Simulation summary

* TiGeO4 in Cmmm: PBEsol0 calculated smallest valence-to-conduction band gap at the same k-point 3.553 eV